4H-SiC slab with a bare (112̄0) face, surface Si atom (bonded to 3 C, and to O of the adsorbate; level with the adsorbate-free surface's top heavy atom; one of 2 alike) beside reacted acetylacetone (enol) (split into C5H7O2 (on C and Si) and H (on C)), adsorption density 0.93 nm⁻²
functional: PBEsol ΔSCF on r²SCAN+rVV10 geometries
remark: other products may be lower
core-level Si 2p3/2 binding energy (from the vacuum level of the adsorbate-free surface, calibrated to one measured line): 105.45 eV
core-level Si 2p3/2 binding-energy shift (relative to the substrate's own line): -0.11 eV

added Ni atom in a-HfAl₂O₅, total cell charge 0, mean over cells of the lowest-energy site
functional: DFT (r2SCAN)
remark: not checked against measurements; a learned potential made the glass
solution energy (against bulk Ni): 1.89 eV
solution energy (against a free Ni atom): -2.70 eV

rock-salt magnesium oxide, Sc-vacancy pair (ScMg–VMg), charge 0, spin 1/2, about Cs symmetry, nucleus: O with 6 Mg at 2.08 to 2.15 Å, 2.94 Å from the atom with the most spin
functional: r²SCAN on HSE06 geometries
remark: HSE06, which gave the structure, may spread the hole too far; in a test radical the isotropic part was over 25% off the all-electron value
isotropic ¹⁷O hyperfine coupling a: -2.93 MHz
axial ¹⁷O hyperfine coupling b (A∥ = a + 2b): -4.92 MHz

amorphous InGaZnO4 (cooled at 3 K/ps), O atom (of a hydroxyl; neighbours Ga at 1.89 Å (which has 4 O), Zn at 2.03 Å (4 O), Zn at 2.13 Å (5 O); H at 1.018 Å; 1.02 Å from the defect) at interstitial H (charge +1; as a hydroxyl; nearest metals Ga at 2.2 Å, Zn at 2.4 Å, Zn at 2.4 Å, Zn at 2.5 Å and In at 2.7 Å)
functional: HSE06 on r²SCAN geometries
remark: such values missed their lab check; a learned potential made the glass; the sign means little, as η is near 1
quadrupole coupling C_Q of ¹⁷O: 3.88 MHz
field-gradient asymmetry η: 0.87

amorphous In-Zn oxide (In:Zn = 1:2), O atom (neighbours Zn at 2.07 Å (which has 3 O), Zn at 2.07 Å (4 O), Zn at 2.11 Å (5 O), Zn at 2.13 Å (5 O), Zn at 2.32 Å (5 O); 2.67 Å from the defect) at an O vacancy (charge 0; the missing O was bonded to 4 Zn; nearest metals Zn at 1.4 Å, Zn at 1.6 Å, Zn at 1.7 Å, Zn at 2.3 Å and Zn at 3.1 Å), 1 eV broadening, energy scale calibrated to ZnO's measured peak
functional: r²SCAN with half a core hole
remark: not checked against measurements; a learned potential made the glass
peak cross-section of the O K-edge absorption (1st of 4 peaks): 1.38 Mb
peak cross-section of the O K-edge absorption (2nd of 4 peaks): 0.91 Mb
peak cross-section of the O K-edge absorption (3rd of 4 peaks): 0.66 Mb
peak cross-section of the O K-edge absorption (4th of 4 peaks): 0.52 Mb

hydrolytic Si–N bond cleavage in the silicon nitride model cluster Si(NHSiH₃)₂(OH)–NHSiH₃ by water with CH₃COOH assistance in the aqueous phase, associative pathway, 3 additional explicit waters, etchant concentration 1 mol/L
functional: r²SCAN-D4/SMD//B3LYP-D4
remark: this method missed its lab check; the change with temperature is unreliable; ωB97M-V's Si-N barriers are far below those from measured etch rates
log10 of the Eyring rate per bond in s⁻¹ (80 °C, 1 mol/L of etchant): 2.8

amorphous In-Ga-Zn-O (In:Ga:Zn = 1:3:6), O atom (neighbours Ga at 1.82 Å (which has 4 O), Ga at 1.85 Å (4 O), Zn at 2.16 Å (3 O); 2.55 Å from the defect) at an O vacancy holding one H (charge -1; as H on metal; the missing O was bonded to 4 Zn; nearest metals Zn at 1.6 Å, Zn at 1.8 Å, Zn at 1.8 Å, Zn at 2.3 Å and Zn at 3.1 Å)
functional: DFT (r2SCAN)
remark: such values missed their lab check; a learned potential made the glass; metals trap two of the electrons, and in HSE06 such forms are almost never as stable as charge +1
quadrupole coupling C_Q of ¹⁷O: 5.09 MHz
field-gradient asymmetry η: 0.34

SiMe3Cl adsorbed on GaN(10-10), with one F on each top Ga and one H on each top N, coverage 1.01 per nm², reacted: split into SiC3H9F (with F from the surface, unbound) and Cl (on Ga), 1 Si-Cl bond opened
functional: HSE06-D3//r²SCAN+rVV10
remark: not checked against measurements; other products may be lower
reactive adsorption energy from the gas (negative if exothermic): -1.56 eV

excess chlorine atom in a-TiN, average over simulation cells
functional: r²SCAN on a learned potential's geometries
remark: one hop may have a higher saddle; an unconverged hop may be higher; the chain of hops may not join up in DFT; a learned potential made the glass
mean hop length along the easiest endless path: 1.1 Å

gaseous AlMe2(acac), name: (acetylacetonato)dimethylaluminium
functional: G0W0@ωB97X-D3(BJ)//ωB97X-D3(BJ)
remark: not checked against measurements
binding energy of occupied level 8 (counted from the highest, with levels of like energy grouped): 13.2 eV
binding energy of occupied level 9 (counted from the highest, with levels of like energy grouped): 13.8 eV
binding energy of occupied level 10 (counted from the highest, with levels of like energy grouped): 14.2 eV
binding energy of occupied level 11 (counted from the highest, with levels of like energy grouped): 14.8 eV
binding energy of occupied level 12 (counted from the highest, with levels of like energy grouped): 14.9 eV
binding energy of occupied level 13 (counted from the highest, with levels of like energy grouped): 15.3 eV

gas-phase ligand-exchange reaction BBr₃ + GeH₄ → BHBr₂ + GeH₃Br
functional: transition-state theory with Eckart tunneling on ωB97M-V//ωB97X-D3(BJ)
remark: not checked against measurements
log10 of the rate constant in cm³ molecule⁻¹ s⁻¹ (100 °C, high-pressure limit): -25.9
log10 of the rate constant in cm³ molecule⁻¹ s⁻¹ (200 °C, high-pressure limit): -23.2
log10 of the rate constant in cm³ molecule⁻¹ s⁻¹ (300 °C, high-pressure limit): -21.4
log10 of the rate constant in cm³ molecule⁻¹ s⁻¹ (400 °C, high-pressure limit): -20.1

amorphous In-Zn oxide (In:Zn = 2:1), O atom (bonded to 2 In and 2 Zn; 3.14 Å from the defect) at an O vacancy holding one H (charge +1; as H on metal; the missing O was bonded to 4 In; nearest metals In at 1.9 Å, In at 2.1 Å, In at 2.4 Å, In at 2.6 Å and In at 3.3 Å)
functional: HSE06 on r²SCAN geometries
remark: such values missed their lab check; a learned potential made the glass
quadrupole coupling C_Q of ¹⁷O: 2.46 MHz

H-Ge(111) surface with each top Ge atom singly terminated, etch step (*Ge)GeH2F + H2O(g) → *GeH + GeH2F(OH)(g) (H2O breaking the last Ge-Ge back bond), 1.25 nm² surface cell
functional: HSE06-D3(BJ)//r²SCAN+rVV10 with a ωB97M-V cluster correction
remark: not checked against measurements
adsorption energy before reaction (negative if bound): -0.33 eV
reaction energy (from the separated reactants to the separated products): 0.31 eV
reaction energy (from the separated reactants to the adsorbed products, before desorption): 0.07 eV
desorption energy of the gaseous product: 0.24 eV

pristine Ta(110), Si atom (in ClSi; bonded to Cl, and to 4 Ta of the surface) of reacted Si2Cl6 (split into ClSi (on Ta), 5 × Cl (on Ta) and Si (on Ta)), adsorption density 0.81 nm⁻²
functional: r²SCAN ΔSCF on r²SCAN+rVV10 geometries
remark: its lab check passed, but had no case like this; other products may be lower
core-level Si 2p3/2 binding energy (from the Fermi level, calibrated to one measured line): 98.87 eV

the reactant complex of the gas-phase ligand exchange Ni(C2H5)Cl + Zn(C2H5)2 → Ni(C2H5)2 + Zn(C2H5)Cl, singlet
functional: r²SCAN-D4//ωB97X-D3(BJ)
remark: not checked against measurements
enthalpy at 298 K relative to the separated reactants: -75.4 kJ/mol

w-aluminum nitride, Pt-on-Al substitution (PtAl), charge +1, spin 1, about C3v symmetry, nucleus: Pt with 4 N at 2.03 to 2.05 Å, part of the defect and with the most spin
functional: PBEsol on HSE06 geometries
net spin on the atom (in its Voronoi cell): 0.827 electrons